r2SCAN+rVV10 run on non-crystalline Ag23Ga9Te68 (at.%) (remark: a learned potential made the glass) finished: density = 6.480 g/cm^3, elastic modulus = 32.2 GPa, average number of nearest neighbors per atom = 3.78, average bond length = 2.826 Å, energy of formation from the elements = -0.0392 eV per atom